Computed values

DFT-PBEsol run on 4H-SiC (space group P63mc), interstitial Ta, 4H polytype, charge +3 (remark: from a small supercell, whose images affect the defect strongly) finished: Ta–C distance (4th to 5th nearest C atoms) = 2.31 angstrom, Ta–C stretching force constant for the 4th to 5th nearest C atoms = 4.2 eV/Å², Ta–Si distance (2nd to 3rd nearest Si atoms) = 2.41 angstrom, k_stretch(Ta–Si) for the 2nd–3rd closest Si atoms to Ta = 12.7 eV/Å², Ta–Si distance (4th to 5th nearest Si atoms) = 2.49 angstrom, Ta–Si stretching force constant for the 4th to 5th nearest Si atoms = 10.5 eV/Å²